Calculated properties

* tetragonal Al1 Fe1 Ni5 [P4/mmm, no. 123]: TM (remark: not the ground state) N(E) within ~0.4 eV of E_F 1.101 states/eV per atom, largest atomic spin magnetic moment 2.854 Bohr magnetons
* rhombohedral F1 H7 Lu8 O8 [R3m, no. 160], at 10 GPa: PBEsol m_h* (harmonic average over directions) 1.153 m_e